Relaxed structures from a DFT study of interstitial C at the threading edge (a-type) dislocation in SiC (P63mc)

They can include metastable forms and reference structures, such as a clean host or a free molecule. Learned potentials proposed many of the starting structures, and made any amorphous part.

The defect in the perfect supercell (C241Si240, charge +1, net moment 1 μB), relaxed in r2SCAN:
481
Lattice="15.3883 -15.992 0 15.3883 15.992 0 0 0 10.0766" pbc="T T T"
Si 18.471 -10.654 0.01
Si 3.09 -0.01 0.004
Si 4.635 2.663 0.009
Si 7.705 2.662 -0.001
Si 6.162 5.331 0.001
Si 13.844 13.313 0.005
Si 16.936 13.306 0.004
C 13.766 -13.28 1.762
C 16.919 -13.334 1.864
C 15.384 -10.667 1.882
C 18.46 -10.668 1.898
C 12.286 -10.646 1.859
C 10.76 -7.989 1.873
C 13.846 -7.998 1.877
C 16.926 -8 1.882
C 20.004 -8.001 1.887
C 6.154 -5.335 1.882
C 9.229 -5.33 1.879
C 12.31 -5.332 1.879
C 15.388 -5.334 1.88
C 18.466 -5.335 1.882
C 21.544 -5.334 1.883
C 24.622 -5.333 1.883
C 4.62 -2.672 1.887
C 7.696 -2.668 1.883
C 10.773 -2.668 1.882
C 13.851 -2.669 1.881
C 16.928 -2.67 1.881
C 20.005 -2.67 1.881
C 23.082 -2.669 1.88
C 26.161 -2.667 1.881
C 3.085 -0.008 1.896
C 6.161 -0.004 1.888
C 9.237 -0.003 1.885
C 12.313 -0.004 1.883
C 15.389 -0.004 1.881
C 18.465 -0.005 1.88
C 21.541 -0.004 1.878
C 24.619 -0.002 1.876
C 27.702 0.002 1.879
C 4.621 2.661 1.893
C 7.7 2.663 1.887
C 10.775 2.662 1.885
C 13.85 2.661 1.883
C 16.924 2.661 1.881
C 19.997 2.661 1.878
C 23.068 2.665 1.872
C 26.133 2.674 1.859
C 6.157 5.328 1.889
C 9.235 5.328 1.886
C 12.311 5.327 1.884
C 15.386 5.326 1.883
C 18.461 5.326 1.88
C 21.535 5.328 1.877
C 24.605 5.335 1.871
C 7.695 7.993 1.886
C 10.772 7.993 1.885
C 13.848 7.991 1.885
C 16.925 7.99 1.883
C 20.001 7.99 1.88
C 23.075 7.996 1.877
C 12.311 10.659 1.886
C 15.388 10.655 1.886
C 18.467 10.652 1.884
C 13.85 13.327 1.894
C 16.931 13.315 1.888
C 15.39 15.985 1.858
Si 15.299 -14.18 2.256
Si 16.919 -11.564 2.519
Si 13.819 -11.525 2.473
Si 9.223 -8.88 2.505
Si 12.296 -8.87 2.499
Si 15.385 -8.883 2.509
Si 18.465 -8.885 2.518
Si 21.546 -8.886 2.518
Si 7.693 -6.221 2.511
Si 10.767 -6.214 2.508
Si 13.848 -6.218 2.509
Si 16.927 -6.22 2.513
Si 20.005 -6.221 2.515
Si 23.083 -6.221 2.515
Si 6.162 -3.561 2.515
Si 9.236 -3.555 2.513
Si 12.312 -3.555 2.512
Si 15.389 -3.556 2.512
Si 18.466 -3.557 2.513
Si 21.543 -3.557 2.512
Si 24.62 -3.557 2.512
Si 1.55 -0.904 2.507
Si 4.631 -0.9 2.52
Si 7.703 -0.893 2.517
Si 10.777 -0.892 2.514
Si 13.852 -0.892 2.513
Si 16.927 -0.893 2.512
Si 20.002 -0.893 2.511
Si 23.078 -0.892 2.509
Si 26.157 -0.891 2.507
Si 29.244 -0.884 2.515
Si 3.085 1.77 2.511
Si 6.168 1.771 2.519
Si 9.241 1.773 2.517
Si 12.314 1.773 2.515
Si 15.388 1.772 2.513
Si 18.461 1.772 2.511
Si 21.532 1.773 2.507
Si 24.599 1.777 2.498
Si 27.662 1.788 2.473
Si 4.622 4.441 2.52
Si 7.7 4.44 2.518
Si 10.775 4.438 2.516
Si 13.849 4.437 2.515
Si 16.924 4.436 2.513
Si 19.997 4.437 2.51
Si 23.069 4.441 2.505
Si 26.138 4.451 2.495
Si 9.234 7.105 2.517
Si 12.31 7.103 2.516
Si 15.387 7.101 2.515
Si 18.463 7.1 2.513
Si 21.539 7.103 2.51
Si 10.771 9.769 2.516
Si 13.848 9.765 2.516
Si 16.928 9.763 2.516
Si 20.007 9.763 2.514
Si 12.308 12.434 2.516
Si 15.39 12.427 2.517
Si 18.475 12.422 2.516
C 14.954 -13.987 4.028
C 16.929 -11.579 4.427
C 13.792 -11.472 4.38
C 9.224 -8.879 4.4
C 12.291 -8.852 4.393
C 15.389 -8.891 4.404
C 18.466 -8.886 4.413
C 21.546 -8.885 4.412
C 7.695 -6.221 4.405
C 10.766 -6.209 4.402
C 13.85 -6.22 4.404
C 16.927 -6.223 4.407
C 20.005 -6.222 4.409
C 23.084 -6.221 4.41
C 6.166 -3.564 4.41
C 9.236 -3.554 4.407
C 12.313 -3.556 4.406
C 15.39 -3.557 4.406
C 18.466 -3.558 4.407
C 21.544 -3.557 4.407
C 24.623 -3.555 4.407
C 1.611 -0.978 4.405
C 4.645 -0.907 4.414
C 7.707 -0.895 4.411
C 10.778 -0.893 4.409
C 13.852 -0.893 4.407
C 16.927 -0.894 4.407
C 20.003 -0.894 4.405
C 23.081 -0.893 4.403
C 26.168 -0.888 4.402
C 29.267 -0.885 4.421
C 3.168 1.755 4.41
C 6.192 1.768 4.414
C 9.248 1.772 4.411
C 12.316 1.772 4.409
C 15.388 1.772 4.407
C 18.46 1.771 4.405
C 21.529 1.772 4.402
C 24.586 1.773 4.392
C 27.614 1.789 4.38
C 4.626 4.44 4.417
C 7.701 4.44 4.413
C 10.775 4.438 4.411
C 13.849 4.437 4.409
C 16.924 4.436 4.407
C 19.998 4.437 4.404
C 23.069 4.44 4.4
C 26.135 4.454 4.393
C 9.235 7.105 4.411
C 12.31 7.103 4.41
C 15.387 7.101 4.409
C 18.464 7.1 4.407
C 21.541 7.101 4.404
C 10.772 9.77 4.41
C 13.849 9.765 4.411
C 16.93 9.762 4.411
C 20.013 9.757 4.408
C 12.311 12.434 4.41
C 15.394 12.422 4.413
C 18.494 12.4 4.411
C 15.876 -14.502 4.805
Si 13.629 -13.189 5.019
Si 15.377 -10.662 5.029
Si 18.481 -10.652 5.042
Si 12.26 -10.605 5.017
Si 10.755 -7.978 5.025
Si 13.845 -7.992 5.025
Si 16.926 -7.996 5.033
Si 20.009 -7.995 5.036
Si 6.159 -5.34 5.032
Si 9.23 -5.328 5.03
Si 12.31 -5.33 5.029
Si 15.389 -5.331 5.03
Si 18.466 -5.333 5.032
Si 21.545 -5.333 5.033
Si 24.622 -5.333 5.033
Si 4.634 -2.685 5.037
Si 7.702 -2.67 5.034
Si 10.776 -2.668 5.032
Si 13.852 -2.668 5.031
Si 16.928 -2.669 5.031
Si 20.004 -2.669 5.03
Si 23.081 -2.669 5.03
Si 26.159 -2.667 5.031
Si 3.123 -0.031 5.041
Si 6.179 -0.009 5.039
Si 9.245 -0.004 5.035
Si 12.316 -0.004 5.033
Si 15.389 -0.004 5.031
Si 18.464 -0.005 5.03
Si 21.539 -0.004 5.028
Si 24.615 -0.003 5.024
Si 27.7 0.007 5.026
Si 4.685 2.667 5.042
Si 7.721 2.664 5.038
Si 10.782 2.662 5.035
Si 13.852 2.66 5.033
Si 16.924 2.66 5.031
Si 19.994 2.66 5.028
Si 23.056 2.664 5.024
Si 26.09 2.678 5.016
Si 6.168 5.334 5.039
Si 9.24 5.329 5.036
Si 12.313 5.326 5.034
Si 15.387 5.324 5.033
Si 18.461 5.323 5.031
Si 21.533 5.326 5.027
Si 24.598 5.339 5.022
Si 7.698 7.996 5.035
Si 10.773 7.992 5.035
Si 13.849 7.987 5.035
Si 16.926 7.984 5.033
Si 20.005 7.983 5.031
Si 23.075 7.996 5.028
Si 15.389 10.642 5.037
Si 18.478 10.631 5.035
Si 12.31 10.652 5.035
Si 13.849 13.302 5.038
Si 16.962 13.252 5.038
Si 17.173 -13.273 5.174
Si 15.477 15.736 5.154
C 13.851 -13.326 6.878
C 15.386 -10.66 6.912
C 18.476 -10.659 6.931
C 12.297 -10.648 6.901
C 10.764 -7.99 6.913
C 13.846 -7.996 6.914
C 16.927 -7.999 6.921
C 20.008 -7.996 6.924
C 6.156 -5.336 6.921
C 9.231 -5.33 6.918
C 12.31 -5.332 6.917
C 15.388 -5.334 6.919
C 18.466 -5.334 6.921
C 21.545 -5.333 6.921
C 24.622 -5.333 6.921
C 4.622 -2.674 6.925
C 7.697 -2.668 6.922
C 10.774 -2.668 6.92
C 13.851 -2.669 6.919
C 16.927 -2.67 6.919
C 20.005 -2.669 6.919
C 23.083 -2.668 6.919
C 26.161 -2.667 6.919
C 3.09 -0.01 6.926
C 6.164 -0.004 6.926
C 9.239 -0.004 6.923
C 12.314 -0.004 6.921
C 15.389 -0.005 6.92
C 18.465 -0.005 6.918
C 21.541 -0.004 6.916
C 24.619 -0.002 6.913
C 27.697 -0.002 6.909
C 4.637 2.665 6.933
C 7.707 2.663 6.926
C 10.778 2.662 6.923
C 13.851 2.661 6.921
C 16.925 2.66 6.919
C 19.999 2.66 6.917
C 23.072 2.662 6.912
C 26.141 2.666 6.9
C 6.162 5.33 6.928
C 9.237 5.328 6.925
C 12.312 5.326 6.923
C 15.387 5.325 6.921
C 18.462 5.324 6.919
C 21.537 5.326 6.915
C 24.61 5.333 6.91
C 7.697 7.995 6.924
C 10.773 7.992 6.923
C 13.849 7.99 6.923
C 16.926 7.988 6.922
C 20.003 7.988 6.919
C 23.077 7.995 6.916
C 18.471 10.647 6.924
C 12.31 10.655 6.923
C 15.389 10.651 6.926
C 13.851 13.313 6.926
C 16.936 13.303 6.929
C 16.98 -13.312 7.011
C 15.403 15.941 6.995
Si 12.281 -12.423 7.522
Si 15.396 -12.426 7.537
Si 10.754 -9.764 7.542
Si 13.842 -9.768 7.542
Si 9.225 -7.105 7.548
Si 12.306 -7.106 7.546
Si 15.387 -7.108 7.549
Si 10.771 -4.444 7.55
Si 13.849 -4.444 7.55
Si 21.542 -1.78 7.549
Si 24.619 -1.78 7.548
Si 20.001 0.884 7.548
Si 23.076 0.886 7.545
Si 26.152 0.888 7.54
Si 29.232 0.875 7.531
Si 21.533 3.551 7.547
Si 24.602 3.558 7.541
Si 19.999 6.212 7.55
Si 23.071 6.219 7.546
Si 18.515 -12.416 7.602
Si 16.931 -9.77 7.553
Si 20.016 -9.766 7.56
Si 18.468 -7.108 7.553
Si 21.547 -7.107 7.555
Si 4.62 -4.453 7.555
Si 7.694 -4.445 7.552
Si 16.927 -4.445 7.551
Si 20.005 -4.445 7.552
Si 23.083 -4.444 7.552
Si 26.16 -4.447 7.553
Si 3.087 -1.794 7.56
Si 6.162 -1.783 7.556
Si 9.238 -1.78 7.553
Si 12.313 -1.78 7.552
Si 15.389 -1.781 7.551
Si 18.465 -1.781 7.55
Si 27.698 -1.784 7.551
Si 1.567 0.871 7.582
Si 4.634 0.885 7.562
Si 7.705 0.885 7.557
Si 10.778 0.885 7.554
Si 13.852 0.884 7.552
Si 16.926 0.884 7.551
Si 12.315 3.55 7.554
Si 15.388 3.548 7.552
Si 18.461 3.548 7.55
Si 6.177 3.555 7.562
Si 9.244 3.552 7.557
Si 7.702 6.219 7.557
Si 10.776 6.216 7.555
Si 13.85 6.213 7.554
Si 16.925 6.211 7.552
Si 9.235 8.882 7.554
Si 12.31 8.877 7.555
Si 15.388 8.872 7.555
Si 18.466 8.871 7.554
Si 21.54 8.879 7.55
Si 13.848 11.533 7.558
Si 16.934 11.525 7.56
Si 15.393 14.159 7.593
C 12.278 -12.422 9.395
C 15.384 -12.44 9.425
C 10.756 -9.766 9.433
C 13.844 -9.775 9.438
C 16.928 -9.778 9.448
C 9.225 -7.106 9.441
C 12.307 -7.109 9.441
C 15.387 -7.112 9.444
C 18.466 -7.112 9.448
C 21.545 -7.11 9.449
C 4.616 -4.448 9.449
C 7.692 -4.444 9.446
C 10.771 -4.445 9.444
C 13.849 -4.446 9.444
C 16.927 -4.447 9.445
C 20.005 -4.446 9.446
C 23.083 -4.445 9.446
C 26.161 -4.444 9.447
C 9.235 -1.78 9.448
C 12.312 -1.781 9.446
C 15.389 -1.781 9.445
C 18.466 -1.781 9.445
C 21.543 -1.781 9.444
C 24.622 -1.779 9.443
C 27.702 -1.779 9.446
C 10.775 0.885 9.448
C 13.851 0.884 9.447
C 16.927 0.884 9.445
C 20.003 0.884 9.443
C 23.079 0.886 9.44
C 26.158 0.889 9.436
C 29.237 0.89 9.421
C 15.387 3.549 9.446
C 18.462 3.549 9.444
C 12.313 3.55 9.448
C 21.535 3.551 9.44
C 24.605 3.557 9.433
C 10.774 6.216 9.449
C 13.849 6.215 9.448
C 16.924 6.213 9.446
C 19.999 6.214 9.443
C 23.072 6.22 9.439
C 9.234 8.882 9.449
C 12.311 8.88 9.449
C 15.387 8.877 9.449
C 18.464 8.876 9.447
C 21.538 8.882 9.444
C 18.489 -12.431 9.475
C 20.008 -9.774 9.455
C 3.08 -1.784 9.454
C 6.157 -1.78 9.45
C 1.55 0.879 9.459
C 4.622 0.886 9.456
C 7.699 0.886 9.451
C 6.165 3.552 9.455
C 9.239 3.552 9.451
C 7.698 6.218 9.451
C 13.849 11.542 9.452
C 16.93 11.537 9.452
C 15.392 14.187 9.466
Si 13.808 -13.305 9.987
Si 16.939 -13.323 10.047
Si 12.292 -10.65 10.047
Si 26.139 2.67 10.047
Si 15.39 15.972 10.043
Si 15.385 -10.661 10.062
Si 10.762 -7.99 10.062
Si 13.846 -7.995 10.064
Si 16.926 -7.996 10.07
Si 20.007 -7.995 10.074
Si 6.155 -5.336 10.07
Si 9.23 -5.33 10.068
Si 12.309 -5.331 10.067
Si 15.388 -5.332 10.068
Si 18.466 -5.333 10.07
Si 21.544 -5.332 10.071
Si 24.621 -5.333 10.071
Si 4.623 -2.674 10.074
Si 7.698 -2.669 10.072
Si 10.774 -2.668 10.07
Si 13.851 -2.668 10.069
Si 16.927 -2.669 10.069
Si 20.004 -2.669 10.069
Si 23.081 -2.668 10.068
Si 26.158 -2.669 10.069
Si 6.165 -0.005 10.075
Si 9.239 -0.004 10.073
Si 12.314 -0.004 10.071
Si 15.389 -0.004 10.07
Si 18.464 -0.005 10.068
Si 21.54 -0.004 10.066
Si 24.616 -0.003 10.063
Si 27.697 -0.001 10.059
Si 10.777 2.662 10.073
Si 13.851 2.661 10.071
Si 16.925 2.66 10.069
Si 19.998 2.661 10.066
Si 23.069 2.664 10.061
Si 9.237 5.328 10.074
Si 12.312 5.326 10.073
Si 15.387 5.325 10.071
Si 18.462 5.325 10.069
Si 21.535 5.327 10.065
Si 24.607 5.334 10.059
Si 7.696 7.995 10.074
Si 10.772 7.992 10.073
Si 13.848 7.989 10.073
Si 16.926 7.987 10.072
Si 20.002 7.989 10.069
Si 23.076 7.996 10.066
Si 15.388 10.65 10.075
Si 18.469 10.648 10.073
Si 12.308 10.654 10.074
